DFT results

When a Ga atom (bonded to 5 O; to 6 O without the defect; 3.65 Å from the defect) at an O vacancy holding two H (charge 0; as two H on metals; the missing O was bonded to 1 Ga and 3 Zn; nearest metals Zn at 1.7 Å, Zn at 1.9 Å, Zn at 2.5 Å, Ga at 3.1 Å and In at 3.4 Å) in InGaZnO4 in the amorphous phase is calculated with r2SCAN (remark: such values missed their lab check; a learned potential made the glass), the ⁷¹Ga C_Q is 15.0 MHz and the η (EFG) is 0.67.